Simulation summary

compound & space group & functional & remark & elastic Debye temperature [K] \\
\hline
SnSi8C & No. 8 & MACE-MPA-0 (machine-learned potential) & - & 426.4 \\
Ca2MnO3 & No. 71 & HSE06 & - & 607.2 \\
Al4AsSb3 & No. 121 & r2SCAN & - & 319.5 \\
Mg2SiGeO6 & No. 8 & rigid-ion Morse (force field) & doubtful: it relaxed to a cell whose proportions differ from the given one's by over 8% & 611.2 \\
Ca4MgIn3 & No. 166 & PBEsol & - & 259.4 \\
GaGe2Sb & I-42d & r2SCAN & - & 302.7 \\
MgTa2O6 & No. 12 & PBEsol & - & 370.1 \\
Fe2Zr3Si4 & No. 12 & PBEsol & - & 551.2 \\
NbMo2Pt2Si6 & No. 8 & PBEsol & - & 401.8 \\
Sr6Si2SO & C2/m & PBEsol & - & 245.2 \\
NiSiP2 & No. 156 & PBEsol & - & 466.5 \\
Y2Ag2Mg3 & C2/m & PET-MAD-S 1.6 (machine-learned potential) & - & 240.3 \\
Cs2K2CdAsP & No. 160 & HSE06 & - & 132.6 \\
Si2SO3 & No. 5 & HSE06 & - & 479.7 \\
SnGe2SiSe8 & No. 3 & PBEsol & - & 166.6 \\
CsRb4CuSb2 & No. 166 & SevenNet-0 (machine-learned potential) & - & 100.6 \\
La8P4S3 & No. 12 & r2SCAN & - & 304.1 \\
ScHf3Pt2 & No. 26 & PBEsol & - & 231.4 \\
GaAl3BAs5 & No. 44 & PET-MAD-S 1.6 (machine-learned potential) & - & 407.8 \\
NbPtGe & P-6m2 & PBEsol & - & 310.6 \\
Ti2N2O & Cmc21 & PBEsol & - & 415.3 \\
RuIrCo2Zn12 & No. 42 & MACE-MPA-0 (machine-learned potential) & - & 289.4 \\
PtPdAgB & No. 160 & PBEsol & - & 229.2 \\
Mn4VPtC2 & Immm & r2SCAN & - & 609.1 \\